| Compound | Functional | Remark | Result |
|---|---|---|---|
| non-crystalline Ta₂O₅–Nb₂O₅–Bi₂O₃ (50 mol% Ta₂O₅, 30 mol% Nb₂O₅, 20 mol% Bi₂O₃) | r2SCAN+rVV10 | a learned potential made the glass | average Born dynamical charge of bismuth 4.42 e; average Born dynamical charge of niobium 5.82 e; average Born dynamical charge of oxygen -2.48 e; average Born dynamical charge of tantalum 6.20 e |
| non-crystalline Se₈₅Te₁₀Ge₅ | r2SCAN+rVV10 | a learned potential made the glass | average Born dynamical charge of germanium 2.42 e; average Born dynamical charge of selenium -0.24 e; average Born dynamical charge of tellurium 0.81 e |
| non-crystalline Al₂O₃–ZrO₂ (36.1 mol% Al₂O₃, 63.9 mol% ZrO₂) | r2SCAN+rVV10 | a learned potential made the glass | average Born dynamical charge of aluminum 3.00 e; average Born dynamical charge of oxygen -2.24 e; average Born dynamical charge of zirconium 4.91 e |
| amorphous Hf85Ti15 oxide | r2SCAN+rVV10 | a learned potential made the glass | average Born dynamical charge of hafnium 5.11 e; average Born dynamical charge of oxygen -2.53 e; average Born dynamical charge of titanium 4.81 e |